Within DFT-PBEsol, neutral nitrogen in an interstitial position in Mg3Y3PdCuGa (No. 143) (27-atom supercell) is found to have a mean density of states in a window of roughly ±0.4 eV centred on EF of 0.676 states/eV per atom.
A neutral platinum-site vacancy (site 2 of 3) in Mg2Pt5Au (No. 55) (32-atom supercell) was studied in DFT (LDA), where its mean density of states in a window of roughly ±0.4 eV centred on EF equals 0.739 states/eV per atom.
Mg3Y2CuAu (No. 38) was studied in r2SCAN+rVV10, where its mean density of states in a window of roughly ±0.4 eV centred on EF equals 0.587 states/eV per atom and its Mg3Y2Cu2–Mg3Y2Au2 mixing energy (Cmmm endmembers as reference) equals -2.799 meV per atom.
Cd5S3Se2 (No. 44) was studied in DFT-HSE06, where its calculated Eg equals 1.7 eV.
Within DFT-r2SCAN, a substitutional cobalt impurity at the rhodium site (5-fold site) in La2Rh3ZnSi4 (No. 115) (1 out of 12) is found to have a mean density of states in a window of roughly ±0.4 eV centred on EF of 0.577 states/eV per atom.
Within DFT-r2SCAN, the (100) KRh2P2 surface (No. 139) (7.8-Å-thick slab) is found to have a mean density of states in a window of roughly ±0.2 eV centred on EF of 0.662 states/eV per atom.
Within DFT-HSE06, In4TeS3 (No. 42) is found to have an enthalpy of formation of -0.5 eV/atom.
Within r2SCAN+D3(BJ)-ATM, the (10-10) TaWN surface (No. 157) (18.0-Å-thick slab) is found to have a work function Φ of 4.3 eV.
Within DFT-r2SCAN, the (100) AuAg4In surface (No. 65) (6.1-Å-thick slab) is found to have a surface formation energy of 0.9 J/m².
A substitutional fluorine impurity at the oxygen site in Sr3MgO (No. 221) (1 out of 8) was studied in rMGGAC, where its mean density of states in a window of roughly ±0.4 eV centred on EF equals 0.625 states/eV per atom.
The (100) surface of BaFeRhAs2 (I-4m2) (4.0 Å film) was studied in DFT-r2SCAN (remark: doubtful), where its mean density of states in a window of roughly ±0.2 eV centred on EF equals 0.600 states/eV per atom and its spin polarization near the Fermi level equals -33.10 %.
CuMn2Sn2 (No. 51) was studied in optB86b-vdW, where its mean density of states in a window of roughly ±0.4 eV centred on EF equals 0.681 states/eV per atom, its spin polarization near the Fermi level equals -19.63 % and its highest spin moment of any atom equals 2.780 μ_B.
Within DFT-PBEsol, neutral antisite platinum on the yttrium sublattice (6-fold site) in Y2Pt5Cu5 (No. 47) (pure-element reservoirs, 24-atom supercell) is found to have an energy of formation of 3.7 eV.
the (100) HPN2 surface (No. 19) (9.3-Å-thick slab) was studied in DFT-r2SCAN, where its surface formation energy equals 2.2 J/m².
Within r2SCAN+rVV10, Ta substituting for Zr in Na2ZrTeO6 (R-3) (1 in 4) is found to have a calculated maximum gap around the Fermi energy of 2.948 eV and a calculated energy of the lowest unoccupied state relative to the highest occupied state of 0.000 eV.
Within DFT-r2SCAN, neutral antisite niobium on the tantalum sublattice in Ta2Nb5 (No. 12) (28-atom supercell) is found to have a displacement d_max of the most displaced host atom of 0.019 Å.
Within DFT-PBEsol, a neutral bismuth-site vacancy in Bi2AsSe (No. 166) (28-atom supercell) is found to have a mean density of states in a window of roughly ±0.4 eV centred on EF of 0.388 states/eV per atom.
Within DFT-HSE06, Au substituting for Ag in PtAg3 (Pm-3m) (1 in 24) is found to have a mean density of states in a window of roughly ±0.4 eV centred on EF of 0.233 states/eV per atom.
A substitutional lead impurity at the indium site in HfFeRhIn (No. 216) (1 out of 8) was studied in DFT-r2SCAN, where its a equals 6.432 Å, its average distance from the dopant site to its 8 nearest neighbors equals 2.832 Å and its ΔV/V (per-atom volumes) equals 5.534 %.
HgZn2SSe2 (No. 8) was studied in DFT-HSE06, where its calculated maximum gap around the Fermi energy equals 1.408 eV and its calculated energy of the lowest unoccupied state relative to the highest occupied state equals 1.408 eV.
Within DFT-r2SCAN, MgAl2Se3S (Cm) is found to have a cell volume per atom of 24 Å³/atom.
Within r2SCAN+rVV10, the (100) CaMnOS surface (No. 36) (3.7-Å-thick slab) (remark: not the ground state) is found to have a highest spin moment of any atom of 3.985 μ_B.
Within DFT-PBEsol, a substitutional nitrogen impurity at the oxygen site (site 2 of 3) in Sr2Cu3O5 (No. 65) (1 out of 20) is found to have a mean density of states in a window of roughly ±0.4 eV centred on EF of 0.321 states/eV per atom.
Neutral antisite iodine on the bromine sublattice in Cs2SnBr4I2 (No. 139) (36-atom supercell) was studied in DFT-r2SCAN, where its mean outward displacement of first-shell atoms from the defect site equals 0.059 Å and its displacement d_max of the most displaced host atom equals 0.063 Å.